Computed values

MgTe in P42/mnm, Cu_{i} (q = 0) defect, 32-atom simulation cell / PBEsol / computed largest energy gap near the Fermi level 1.705 eV / computed highest occupied to lowest unoccupied eigenvalue gap 0.000 eV [experiment: undoped MgTe (phase not stated): band gap 3.5 eV (approximate)]